HSE06 on r2SCAN geometries gives In2O3 (space group Ia-3) with 6.25% of the In atoms replaced by Mo (1.9×10²¹ cm⁻³) (ordered array of neutral impurities, 6 nearest-neighbor O, pure host's r2SCAN lattice, local symmetry -3, spin-orbit coupling neglected) (remark: not checked against measurements; another form is close in energy, and other methods may prefer it; the conduction band edge is ill-defined) a change in energy on doping of the lowest component of the split majority-spin conduction band edge of -0.264 eV, a spectral weight of the lowest-energy component of the split conduction band edge Ec for majority-spin electrons of 20 %, a 2nd-lowest majority-spin CBM sublevel shift (doped minus undoped) of 0.248 eV and a spectral weight of the second-lowest level into which the conduction band edge splits (majority spin) of 77 %. TASK on r2SCAN+rVV10 geometries gives 2H-MoSe2 (P63/mmc) with N on 1.56% of the Se sites (5.0×10²⁰ cm⁻³) (bulk layered crystal, periodic array of neutral dopants, at the undoped r2SCAN+rVV10 lattice, no spin-orbit coupling) (remark: not checked against measurements; its carriers are neither clearly free nor bound) a shift upon doping of the lowest component of the split minority-spin CBM of -0.010 eV, a spectral weight carried by the lowest level split from the bottom of the conduction band, for minority spin of 17 %, an energy shift on doping of the second-lowest component of the split conduction band minimum in the minority-spin channel of 0.051 eV, a spectral weight of the second-lowest minority-spin level derived from the conduction-band edge of 61 %, a shift on doping of the third-lowest level into which the conduction band edge splits (minority spin) of 0.129 eV and a spectral weight of the third-lowest level into which the conduction band edge splits (minority spin) of 15 %. LAK on r2SCAN geometries predicts that P-4m2 Si3Ge with 7.5×10²⁰ Bi atoms/cm³ occupying 6.25% of the Ge positions (ordered alloy supercell, periodic charge-neutral doping, pristine r2SCAN lattice constants, SOC not included) (remark: not checked against measurements) has an energy shift on doping of the lowest component of the split conduction band minimum of -0.223 eV, a spectral weight of the lowest sublevel of the split CBM of 85 %, an energy shift on doping of the second-lowest component of the split conduction band minimum of 0.244 eV and an unfolded spectral weight of the second-lowest component of the split conduction band minimum of 11 %. LAK on r2SCAN geometries gives P-4m2 Si3Ge with 7.5×10²⁰ Te atoms/cm³ occupying 6.25% of the Ge positions (ordered alloy supercell, periodic charge-neutral doping, pristine r2SCAN lattice constants, SOC not included) (remark: not checked against measurements) an energy shift on doping of the lowest component of the split conduction band minimum of -0.348 eV, a spectral weight of the lowest sublevel of the split CBM of 78 %, an energy shift on doping of the second-lowest component of the split conduction band minimum of 0.221 eV and an unfolded spectral weight of the second-lowest component of the split conduction band minimum of 17 %. LAK on r2SCAN geometries predicts that SiC (polytype 3C, space group F-43m, dopant Te, C-site dopant occupancy 6.25%, concentration 3.0×10²¹ cm⁻³) (periodic charge-neutral doping, pristine r2SCAN lattice constants, SOC not included) (remark: not checked against measurements) has an energy shift on doping of the lowest component of the split conduction band minimum of -1.807 eV, a spectral weight of the lowest sublevel of the split CBM of 31 %, an energy shift on doping of the second-lowest component of the split conduction band minimum of 0.086 eV and an unfolded spectral weight of the second-lowest component of the split conduction band minimum of 66 %. HSE06 on r2SCAN geometries predicts that InP:Ge (F-43m, N_Ge = 7.3×10²⁰ cm⁻³, 3.7% of In sites) (periodically arranged neutral impurities, cell dimensions from r2SCAN+rVV10 for the undoped crystal, no spin-orbit interaction) (remark: not checked against measurements) has an energy shift on doping of the lowest component of the split conduction band minimum of -0.454 eV, a spectral weight of the lowest sublevel of the split CBM of 53 %, an energy shift on doping of the second-lowest component of the split conduction band minimum of 0.277 eV and an unfolded spectral weight of the second-lowest component of the split conduction band minimum of 45 %. LAK on r2SCAN geometries predicts that As-doped SnO2 (P42/mnm, 4.17% of Sn sites substituted, 1.1×10²¹ cm⁻³) (periodic charge-neutral doping, pristine r2SCAN lattice constants, SOC not included) (remark: not checked against measurements) has an energy shift on doping of the lowest component of the split conduction band minimum of -0.348 eV, a spectral weight of the lowest sublevel of the split CBM of 89 %, an energy shift on doping of the second-lowest component of the split conduction band minimum of 1.940 eV and an unfolded spectral weight of the second-lowest component of the split conduction band minimum of 9 %. r2SCAN on r2SCAN+rVV10 geometries predicts that 2H-MoSe2 (space group P63/mmc) doped with 2.0×10²¹ cm⁻³ nitrogen occupying 6.25% of the selenium sites (layered bulk, neutral dopants in a periodic supercell, undoped r2SCAN+rVV10 lattice parameters, without SOC) (remark: not checked against measurements; its carriers are neither clearly free nor bound) has an energy shift on doping of the lowest component of the split conduction band minimum of 0.086 eV, a spectral weight of the lowest sublevel of the split CBM of 45 %, an energy shift on doping of the second-lowest component of the split conduction band minimum of 0.221 eV, an unfolded spectral weight of the second-lowest component of the split conduction band minimum of 17 %, an energy shift upon doping of the third-lowest level of the split conduction band minimum of 0.355 eV and a spectral weight of the third-lowest level into which the conduction band edge splits of 15 %. DFT-r2SCAN gives GaAs:O (F-43m, N_O = 3.4×10²⁰ cm⁻³, 1.56% of As sites) (periodic charge-neutral doping, pristine r2SCAN lattice constants, SOC not included) (remark: not checked against measurements; the conduction band edge is ill-defined) an energy shift on doping of the lowest component of the split conduction band minimum of -0.798 eV, a spectral weight of the lowest sublevel of the split CBM of 29 %, an energy shift on doping of the second-lowest component of the split conduction band minimum of 0.173 eV and an unfolded spectral weight of the second-lowest component of the split conduction band minimum of 63 %. HSE06 on r2SCAN+rVV10 geometries gives 2H-WS2 (space group P63/mmc) doped with 2.3×10²¹ cm⁻³ chlorine occupying 6.25% of the sulfur sites (layered bulk, neutral dopants in a periodic supercell, undoped r2SCAN+rVV10 lattice parameters, without SOC) (remark: not checked against measurements) an energy shift on doping of the lowest component of the split conduction band minimum of -0.608 eV, a spectral weight of the lowest sublevel of the split CBM of 20 %, an energy shift on doping of the second-lowest component of the split conduction band minimum of -0.322 eV, an unfolded spectral weight of the second-lowest component of the split conduction band minimum of 29 %, an energy shift upon doping of the third-lowest level of the split conduction band minimum of -0.131 eV and a spectral weight of the third-lowest level into which the conduction band edge splits of 29 %. LAK on r2SCAN geometries gives GaAs:Si (F-43m, N_Si = 6.9×10²⁰ cm⁻³, 3.12% of Ga sites) (periodic charge-neutral doping, pristine r2SCAN lattice constants, SOC not included) (remark: not checked against measurements) an energy shift on doping of the lowest component of the split conduction band minimum of -0.138 eV, a spectral weight of the lowest sublevel of the split CBM of 79 %, an energy shift on doping of the second-lowest component of the split conduction band minimum of 0.139 eV and an unfolded spectral weight of the second-lowest component of the split conduction band minimum of 19 %. DFT-r2SCAN predicts that Ge-doped 4H-SiC (P6₃mc, 1.0×10²¹ cm⁻³, 2.08% of C sites substituted) (neutral dopant in a periodic supercell, quasi-cubic site with 4 Si neighbors, undoped r2SCAN lattice parameters, 3m site symmetry, without SOC) (remark: not checked against measurements; another form is close in energy, and other methods may prefer it) has an energy shift on doping of the lowest component of the split conduction band minimum of -0.075 eV, a spectral weight of the lowest sublevel of the split CBM of 17 %, an energy shift on doping of the second-lowest component of the split conduction band minimum of -0.021 eV, an unfolded spectral weight of the second-lowest component of the split conduction band minimum of 54 %, an energy shift upon doping of the third-lowest level of the split conduction band minimum of 0.083 eV and a spectral weight of the third-lowest level into which the conduction band edge splits of 15 %. HSE06 on r2SCAN geometries predicts that Ge (Fd-3m) with Si on 3.12% of the Ge sites (1.4×10²¹ cm⁻³) (periodic array of neutral dopants, at the undoped r2SCAN lattice, no spin-orbit coupling, conduction band edge taken at L) (remark: not checked against measurements) has an energy shift on doping of the lowest component of the split conduction band minimum of -0.019 eV, a spectral weight of the lowest sublevel of the split CBM of 75 %, an energy shift on doping of the second-lowest component of the split conduction band minimum of 0.087 eV and an unfolded spectral weight of the second-lowest component of the split conduction band minimum of 25 %. TASK on r2SCAN geometries gives heavily bismuth-doped SiGe (F-43m, 1.5×10²¹ dopant atoms/cm³ on 6.25% of the silicon sites) (ordered alloy supercell, periodic charge-neutral doping, pristine r2SCAN lattice constants, SOC not included) (remark: not checked against measurements) an energy shift on doping of the lowest component of the split conduction band minimum of -0.182 eV, a spectral weight of the lowest sublevel of the split CBM of 82 %, an energy shift on doping of the second-lowest component of the split conduction band minimum of 0.296 eV and an unfolded spectral weight of the second-lowest component of the split conduction band minimum of 13 %. TASK on r2SCAN geometries gives InP:Sn (F-43m, N_Sn = 7.3×10²⁰ cm⁻³, 3.7% of In sites) (periodically arranged neutral impurities, cell dimensions from r2SCAN+rVV10 for the undoped crystal, no spin-orbit interaction) (remark: not checked against measurements; its carriers are neither clearly free nor bound; the conduction band edge is ill-defined) an energy shift on doping of the lowest component of the split conduction band minimum of -0.276 eV, a spectral weight of the lowest sublevel of the split CBM of 58 %, an energy shift on doping of the second-lowest component of the split conduction band minimum of 0.204 eV and an unfolded spectral weight of the second-lowest component of the split conduction band minimum of 40 %. TASK on r2SCAN geometries gives GaN (P63mc) with O on 6.25% of the N sites (2.7×10²¹ cm⁻³) (periodic array of neutral dopants, at the undoped r2SCAN lattice, no spin-orbit coupling) (remark: not checked against measurements) an energy shift on doping of the lowest component of the split conduction band minimum of -0.478 eV, a spectral weight of the lowest sublevel of the split CBM of 91 %, an energy shift on doping of the second-lowest component of the split conduction band minimum of 1.464 eV and an unfolded spectral weight of the second-lowest component of the split conduction band minimum of 8 %. HSE06 on r2SCAN geometries predicts that 3C-SiC (F-43m) with Al on 3.12% of the C sites (1.5×10²¹ cm⁻³) (periodic array of neutral dopants, at the undoped r2SCAN lattice, no spin-orbit coupling) (remark: not checked against measurements) has a shift upon doping of the lowest component of the split minority-spin CBM of -0.085 eV, a spectral weight carried by the lowest level split from the bottom of the conduction band, for minority spin of 30 %, an energy shift on doping of the second-lowest component of the split conduction band minimum in the minority-spin channel of 0.092 eV and a spectral weight of the second-lowest minority-spin level derived from the conduction-band edge of 66 %. LAK on r2SCAN geometries gives 3C-SiC:Sb (F-43m, 1.56% of C sites, [Sb] = 7.6×10²⁰ cm⁻³) (periodic charge-neutral doping, pristine r2SCAN lattice constants, SOC not included) (remark: not checked against measurements) an energy shift on doping of the lowest component of the split conduction band minimum of -0.371 eV, a spectral weight of the lowest sublevel of the split CBM of 31 %, an energy shift on doping of the second-lowest component of the split conduction band minimum of 0.016 eV and an unfolded spectral weight of the second-lowest component of the split conduction band minimum of 66 %. LAK on r2SCAN geometries predicts that heavily oxygen-doped InAs (F-43m, 1.1×10²¹ dopant atoms/cm³ on 6.25% of the arsenic sites) (periodically arranged neutral impurities, cell dimensions from r2SCAN+rVV10 for the undoped crystal, no spin-orbit interaction) (remark: not checked against measurements; its carriers are neither clearly free nor bound; the conduction band edge is ill-defined) has an energy shift on doping of the lowest component of the split conduction band minimum of -0.877 eV, a spectral weight of the lowest sublevel of the split CBM of 67 %, an energy shift on doping of the second-lowest component of the split conduction band minimum of 1.287 eV and an unfolded spectral weight of the second-lowest component of the split conduction band minimum of 26 %. DFT-r2SCAN gives heavily oxygen-doped GaAs (F-43m, 1.4×10²¹ dopant atoms/cm³ on 6.25% of the arsenic sites) (periodic charge-neutral doping, pristine r2SCAN lattice constants, SOC not included) (remark: not checked against measurements; its carriers are neither clearly free nor bound; the conduction band edge is ill-defined) an energy shift on doping of the lowest component of the split conduction band minimum of -1.158 eV, a spectral weight of the lowest sublevel of the split CBM of 57 %, an energy shift on doping of the second-lowest component of the split conduction band minimum of 0.862 eV, an unfolded spectral weight of the second-lowest component of the split conduction band minimum of 27 %, an energy shift upon doping of the third-lowest level of the split conduction band minimum of 1.352 eV and a spectral weight of the third-lowest level into which the conduction band edge splits of 11 %. TASK on r2SCAN geometries predicts that SiC (polytype 3C, space group F-43m, dopant Ge, C-site dopant occupancy 3.12%, concentration 1.5×10²¹ cm⁻³) (periodic charge-neutral doping, pristine r2SCAN lattice constants, SOC not included) (remark: not checked against measurements) has an energy shift on doping of the lowest component of the split conduction band minimum of -0.233 eV, a spectral weight of the lowest sublevel of the split CBM of 32 %, an energy shift on doping of the second-lowest component of the split conduction band minimum of 0.078 eV and an unfolded spectral weight of the second-lowest component of the split conduction band minimum of 66 %. TASK on r2SCAN geometries predicts that 3C-SiC:As (F-43m, 1.56% of C sites, [As] = 7.6×10²⁰ cm⁻³) (periodic charge-neutral doping, pristine r2SCAN lattice constants, SOC not included) (remark: not checked against measurements) has an energy shift on doping of the lowest component of the split conduction band minimum of -0.255 eV, a spectral weight of the lowest sublevel of the split CBM of 33 %, an energy shift on doping of the second-lowest component of the split conduction band minimum of 0.006 eV and an unfolded spectral weight of the second-lowest component of the split conduction band minimum of 66 %.